HSE06 hybrid DFT run on La2Cu2GeSn in P-6m2 finished: N(E) within ~0.2 eV of E_F = 0.243 states/eV per atom
DFT (PBEsol) run on Fr2Rb2CuAg3Te4 in No. 8 finished: bulk elastic modulus = 28 GPa
DFT (PBEsol) run on Ti3ReNi2 in No. 123, -1.5% strain applied along the [100] axis finished: lowest optical-branch frequency at the BZ center (negative for an imaginary mode) = 100.7 cm^-1
PET-OMat-S (machine-learned potential) run on CaYZn4 in No. 216 (remark: without LO-TO splitting) finished: highest optical phonon frequency at Γ = 190 cm^-1